PET-OMat-S (machine-learned potential) run on ScTiAg₄ [P4/mmm] finished: bulk modulus B0 = 98 GPa
r²SCAN run on BaCaAsBr [R3̄m] finished: bulk modulus B0 = 30 GPa
MACE-MPA-0 (machine-learned potential) run on TiNb₆Al [Amm2] finished: bulk modulus B0 = 147 GPa
PET-MAD-S 1.6 (machine-learned potential) run on Ti₂Pd₃Au₄ [C2/m] finished: bulk modulus B0 = 150 GPa
SevenNet-0 (machine-learned potential) run on Ti₆Sb₂O [C2/m] finished: bulk modulus B0 = 130 GPa
PET-OMat-S+D3(BJ) (machine-learned potential) run on Al₂TeSe [P6̄m2] finished: bulk modulus B0 = 28 GPa
GGA-PBEsol run on Mg₄S₂SeTe [P3m1] finished: bulk modulus B0 = 48 GPa
PET-OMat-S (machine-learned potential) run on LaFeAl₄ [Pmma] finished: bulk modulus B0 = 84 GPa
SevenNet-l3i5 (machine-learned potential) run on Hf₃Ta₂VN₆ [P3m1] finished: bulk modulus B0 = 286 GPa
GGA-PBEsol run on rock-salt ZrN [Fm-3m] finished: bulk modulus B0 = 270 GPa [experiment: bulk modulus = 248 GPa]
r²SCAN run on Nb₂MoNi [Fm3̄m] (remark: doubtful: the cells may be in different spin or electronic states, so their differences needn't come from the stated change) finished: bulk modulus B0 = 208 GPa
MACE-MPA-0 (machine-learned potential) run on Pd₃Al₅ [Pmmm] finished: bulk modulus B0 = 132 GPa
GGA-PBEsol run on CrPt4AuP [P4/mmm], on the lattice of CrPt4CoP finished: bulk modulus B0 = 326 GPa
r2SCAN+D3(BJ) run on AlSbSe [P2₁/m] finished: bulk modulus B0 = 20 GPa
BEEF-vdW run on Re₃Ir [Pm3̄m], keeping the Mn₃Ir lattice finished: bulk modulus B0 = 875 GPa
PET-OMAD-S (machine-learned potential) run on Sn₄PbTe₅ [I4/m] finished: bulk modulus B0 = 45 GPa
MACE-MPA-0+D3(BJ) (machine-learned potential) run on C₃H₇NO₂Te [P2₁2₁2₁] (remark: doubtful: it relaxed to a cell whose proportions differ from the given one's by over 8%) finished: bulk modulus B0 = 24 GPa
PET-OMat-S (machine-learned potential) run on HfAg₄Zn [F4̄3m] finished: bulk modulus B0 = 92 GPa
r²SCAN run on Ac2SeTeCl2 [P-3m1] finished: bulk modulus B0 = 52 GPa
PET-OMat-S (machine-learned potential) run on YCoAlGa [Cmc2₁] finished: bulk modulus B0 = 87 GPa
PET-OMat-S (machine-learned potential) run on Zr3Pt4As4 [I-42m], on the lattice of Zr3Pt4Sb4 finished: bulk modulus B0 = 72 GPa
r²SCAN run on Cr₂B₃ [Cmcm] finished: bulk modulus B0 = 312 GPa
GGA-PBEsol run on VRe₇ [P4/mmm] finished: bulk modulus B0 = 366 GPa
GGA-PBEsol run on BaPtTeO₆ [P312] finished: bulk modulus B0 = 101 GPa